| Compound | Case | Functional | Remark | Result |
|---|---|---|---|---|
| amorphous phase of In-Ga-Zn-O with 1:3:2 cation stoichiometry | In atom (bonded to 6 O at 2.10 to 2.34 Å), defect-free, quenched sample 3 | DFT-r2SCAN | such values missed their lab check, which had only other elements; a learned potential made the glass | quadrupole coupling constant C_Q of ¹¹⁵In 261 MHz; EFG asymmetry parameter η 0.62 |
| a-In-Zn-O (cation ratio In:Zn = 1:3) | In atom (bonded to 5 O; to 6 O without the defect; 2.67 Å from the defect) at interstitial H (charge -1; as H on metal; nearest metals Zn at 1.7 Å, Zn at 1.8 Å, In at 2.7 Å, Zn at 2.7 Å and Zn at 2.9 Å) | LAK on r²SCAN geometries | such values missed their lab check, which had only other elements; a learned potential made the glass; usually not the lowest form at this charge | quadrupole coupling constant C_Q of ¹¹⁵In -265 MHz |
| amorphous phase of In-Ga-Zn-O with 2:1:1 cation stoichiometry | In atom (bonded to 5 O; 3.65 Å from the defect) at an O vacancy holding one H (charge +1; as H on metal; the missing O was bonded to 1 In and 2 Ga; nearest metals Ga at 1.8 Å, In at 2.0 Å, Ga at 2.7 Å, Zn at 3.2 Å and In at 3.3 Å) | DFT-r2SCAN | such values missed their lab check, which had only other elements; a learned potential made the glass | quadrupole coupling constant C_Q of ¹¹⁵In 267 MHz; EFG asymmetry parameter η 0.84 |
| In₂O₃ in the amorphous phase | In atom (bonded to 5 O at 2.10 to 2.18 Å), defect-free, quenched sample 3 | r²SCAN with semicore states | such values missed their lab check, which had only other elements; a learned potential made the glass | quadrupole coupling constant C_Q of ¹¹⁵In -140 MHz |
| underdense amorphous InGaZnO₄ of density 4.75 g/cm³ | In atom (bonded to 5 O at 2.08 to 2.20 Å), defect-free, quenched sample 8 | r²SCAN with semicore states | such values missed their lab check, which had only other elements; a learned potential made the glass; the sign means little, as η is near 1 | quadrupole coupling constant C_Q of ¹¹⁵In 134 MHz |
| a-In-Ga-O (cation ratio In:Ga = 1:1) | In atom (bonded to 4 O and 1 H; to 5 O without the defect; 1.94 Å from the defect) at an O vacancy holding one H (charge +1; as H on metal; the missing O was bonded to 2 In and 1 Ga; nearest metals Ga at 1.7 Å, In at 2.1 Å, In at 2.8 Å, Ga at 3.1 Å and Ga at 3.2 Å) | HSE06 on r²SCAN geometries | such values missed their lab check, which had only other elements; a learned potential made the glass | quadrupole coupling constant C_Q of ¹¹⁵In 187 MHz |
| amorphous In-Ga-Zn oxide (In:Ga:Zn = 2:2:1) | In atom (bonded to 5 O at 2.02 to 2.30 Å), defect-free, quenched sample 3 | LAK on r²SCAN geometries | such values missed their lab check, which had only other elements; a learned potential made the glass | quadrupole coupling constant C_Q of ¹¹⁵In -243 MHz |
| amorphous phase of In-Ga-Zn-O with 4:2:3 cation stoichiometry | In atom (neighbours O at 2.12, 2.14, 2.21, 2.28 and 2.37 Å; H at 1.82 Å; nearest metal Zn at 3.06 Å; 1.82 Å from the defect) at interstitial H (charge -1; as H on metal; nearest metals In at 1.8 Å, In at 2.0 Å, Ga at 2.1 Å, In at 2.6 Å and In at 3.5 Å) | HSE06 on r²SCAN geometries | such values missed their lab check, which had only other elements; a learned potential made the glass; usually not the lowest form at this charge | quadrupole coupling constant C_Q of ¹¹⁵In -182 MHz; EFG asymmetry parameter η 0.89 |
| amorphous In-Ga-Zn oxide (In:Ga:Zn = 4:1:1) | In atom (bonded to 6 O; to 5 O without the defect; 3.96 Å from the defect) at an O vacancy holding one H (charge -1; as H on metal; the missing O was bonded to 4 In; nearest metals In at 1.8 Å, In at 2.0 Å, In at 2.6 Å, In at 2.8 Å and In at 3.4 Å) | DFT-r2SCAN | such values missed their lab check, which had only other elements; a learned potential made the glass; it may ionize in a larger cell; metals trap two of the electrons, and in HSE06 such forms are almost never as stable as charge +1 | quadrupole coupling constant C_Q of ¹¹⁵In -244 MHz; EFG asymmetry parameter η 0.04 |
| amorphous phase of In-Ga-Zn-O with 10:1:1 cation stoichiometry | In atom (neighbours O at 2.02, 2.03 and 2.06 Å; H at 1.79 Å; nearest metal Ga at 3.37 Å; 1.79 Å from the defect) at an O vacancy holding one H (charge +1; as H on metal; the missing O was bonded to 3 In; nearest metals In at 1.8 Å, In at 2.2 Å, In at 2.3 Å, In at 3.2 Å and In at 3.6 Å) | HSE06 on r²SCAN geometries | such values missed their lab check, which had only other elements; a learned potential made the glass | quadrupole coupling constant C_Q of ¹¹⁵In 68 MHz; EFG asymmetry parameter η 0.45 |
| amorphous In-Ga-Zn oxide (In:Ga:Zn = 1:4:1) | In atom (bonded to 5 O at 2.05 to 2.46 Å), defect-free, quenched sample 1 | HSE06 on r²SCAN geometries | such values missed their lab check, which had only other elements; a learned potential made the glass | quadrupole coupling constant C_Q of ¹¹⁵In 207 MHz |
| amorphous phase of In-Ga-Zn-O with 3:2:1 cation stoichiometry | In atom (bonded to 5 O at 2.02 to 2.54 Å), defect-free, quenched sample 2 | r²SCAN with semicore states | such values missed their lab check, which had only other elements; a learned potential made the glass | quadrupole coupling constant C_Q of ¹¹⁵In 250 MHz |